{"formula": "Ag4 Co1 Sn1", "sg": "C2/m, No. 12", "xc": "GAM", "magnetization M [Bohr magnetons per atom]": 0.3}
{"formula": "Ag1 Au2 In2", "sg": "P-3m1, No. 164", "xc": "HSE06", "calculated band gap [eV]": 0.0}
{"formula": "Co2 Mn1 Y2", "sg": "Immm, No. 71", "xc": "HISS", "remark": "doubtful: it relaxed to a cell whose proportions differ from the given one's by over 8%", "calculated band gap [eV]": 0.0}
{"formula": "C4 Nb3 Ta1", "sg": "Pm-3m, No. 221", "xc": "LDA", "B0 [GPa]": 340}
{"formula": "Mg5CdO6", "sg": "P-6m2", "xc": "HSE06", "cell volume per atom [Å³ per atom]": 12}
{"formula": "Al1 In3 P2 Sb2", "sg": "Pmm2, No. 25", "xc": "PET-MAD-S 1.6 (machine-learned potential)", "B0 [GPa]": 55}
{"formula": "Hf1 Mo1 Ta2", "sg": "P4/mmm, No. 123", "xc": "N12", "C13 [GPa]": 135.6, "C33 [GPa]": 254.4, "C44 [GPa]": 2.65, "Poisson's ratio νH in the Hill approximation": 0.439, "isotropic aggregate VP [km s⁻¹]": 3.804, "polycrystalline transverse sound velocity [km s⁻¹]": 1.253}
{"formula": "Heusler ScCu2In", "case": "+2% (001) biaxial strain, out-of-plane dimension fixed", "xc": "r2SCAN", "lowest zone-center optical phonon frequency (negative if imaginary) [cm^-1]": 101.8}
{"formula": "Rb1 Rh1 Te2", "sg": "P-3m1, No. 164", "xc": "TASK", "hole conductivity effective mass (directional harmonic mean) [m_e]": 0.990}
{"formula": "C2 Ge2 Sn1 Ti3", "sg": "Pmm2, No. 25", "xc": "PBEsol", "lowest zone-center optical phonon frequency (negative if imaginary) [cm^-1]": -61.45}
{"formula": "Mg1 O2 Zn1", "sg": "P-4m2, No. 115", "case": "(001)-plane biaxial strain: -1%", "xc": "PBEsol", "cell volume per atom [Å³ per atom]": 12}
{"formula": "Cs1 I6 In1 Rb2", "sg": "R3, No. 146", "xc": "r²SCAN+D3(BJ)", "average electronic part of the relative permittivity": 3.052, "n_avg (long-wavelength limit, mean over directions)": 1.747}
{"formula": "HfTiCN", "sg": "Pmn21", "xc": "PBEsol", "lowest zone-center optical phonon frequency (negative if imaginary) [cm^-1]": 58.17, "electron-phonon interaction constant lambda": 0.534, "electron mean free path at 300 K [nm]": 4.848}
{"formula": "Ca1 Nb1 P2", "sg": "R-3m, No. 166", "xc": "r²SCAN+SOC", "cell volume per atom [Å³ per atom]": 19}
{"formula": "P1 S2 Sc1", "sg": "Cm, No. 8", "xc": "r2SCAN", "static k value": 10}
{"formula": "Ga2 Mn1 S4", "sg": "P-3m1, No. 164", "xc": "PBEsol+DMFT", "remark": "not the ground state", "long-time d-shell moment in the paramagnet (maximum over sites) [μ_B]": 4.526, "highest instantaneous on-site magnetic moment of the d electrons [μ_B]": 4.568}
{"formula": "Ge3 Si5", "sg": "P-4m2, No. 115", "case": "(110)-plane biaxial strain: +2.4%", "xc": "HSE06", "calculated band gap [eV]": 0.7}
{"formula": "Sb3GaN2As2", "sg": "Amm2", "xc": "vdW-DF-cx", "DOS near EF (about ±0.2 eV) [states/eV per atom]": 0.183}
{"formula": "Hf2WGa3", "sg": "R-3m", "case": "on the lattice of Hf2WAl3", "xc": "r2SCAN", "lowest zone-center optical phonon frequency (negative if imaginary) [cm^-1]": 73.22}
{"formula": "Ba1 Ca1 Sr2 Te4", "sg": "P2/m, No. 10", "xc": "rev-vdW-DF2", "polycrystalline transverse sound velocity [km s⁻¹]": 2.201, "θD from the mean sound velocity [K]": 217.2}
{"formula": "Br4 Ga2 Hg1 Pb1", "sg": "C2/m, No. 12", "xc": "PET-OMat-S (machine-learned potential)", "remark": "without LO-TO splitting", "highest optical phonon frequency at Γ [cm^-1]": 123}
{"formula": "Ag1 S2 Y1", "sg": "P2_12_12_1, No. 19", "xc": "PET-OMat-S (machine-learned potential)", "VRH shear modulus G [GPa]": 26.09, "polycrystalline Young's modulus (Hill) [GPa]": 68.71, "Poisson's ratio νH in the Hill approximation": 0.317, "isotropic aggregate VP [km s⁻¹]": 4.475, "polycrystalline transverse sound velocity [km s⁻¹]": 2.318, "θD from the mean sound velocity [K]": 274.4}
{"formula": "Al3 As4 In1", "sg": "P-43m, No. 215", "xc": "PBEsol", "calculated minimum direct energy gap [eV]": 1.309}
{"formula": "C3 Cl1 N1", "sg": "P2_1/m, No. 11", "xc": "rVV10", "B0 [GPa]": 14}
{"formula": "Br5 Cs2 Mo1 O1", "sg": "I4mm, No. 107", "case": "(001)-plane biaxial strain: -3%", "xc": "HSE06", "lattice parameter a [Å]": 7.505, "c lattice constant [Å]": 11.19, "theoretical density [g/cm3]": 4.095, "mean nearest-neighbour distance [Å]": 2.645, "shortest Cs–neighbor distance in the first coordination shell [Å]": 3.761, "distance from Cs to its farthest first-shell neighbor [Å]": 3.866}
{"formula": "Ba1 Mg2 Zn2", "sg": "Cmmm, No. 65", "xc": "LDA", "remark": "doubtful", "DOS near EF (about ±0.2 eV) [states/eV per atom]": 0.605}
{"formula": "Al1 As3 Ga4 P2", "sg": "R3m, No. 160", "case": "(0001)-plane biaxial strain: -1.5%", "xc": "PBEsol", "strain energy [meV/atom]": 5.453, "mean in-plane normal stress in the tension-positive convention [GPa]": -2.751}
{"formula": "Al1 Ca2 N4", "sg": "I4/mmm, No. 139", "xc": "SevenNet-0 (machine-learned potential)", "remark": "without LO-TO splitting", "highest optical phonon frequency at Γ [cm^-1]": 633}
{"formula": "Sn1 Ti1 V2", "sg": "Ama2, No. 40", "xc": "SevenNet-0 (machine-learned potential)", "cell volume per atom [Å³ per atom]": 16}
{"formula": "Ga1 N6 Sc2 Y3", "sg": "Cmmm, No. 65", "xc": "HSE06", "E_f [eV per atom]": -1.5}
{"formula": "2-MnP4", "case": "(010)-plane biaxial strain: -1%", "xc": "HSE06", "distance from P to its farthest first-shell neighbor [Å]": 2.327, "relative change in the (010) interplanar spacing [%]": 0.297}
{"formula": "I1 K1 O6 Sr2", "sg": "R-3, No. 148", "case": "(11-20)-plane biaxial strain: +1.5%", "xc": "PBEsol", "strain energy [meV/atom]": 2.053, "mean in-plane normal stress in the tension-positive convention [GPa]": 1.396}